We ran r2SCAN on interstitial H in Li6MgTe4 (P42/nmc) and found that its E_bind (single H interstitial) is -1.87 eV, its partial atomic volume of a single added H atom is 5.4 Å^3 and its H-induced change in net cell magnetic moment (one atom added) is 1 μB.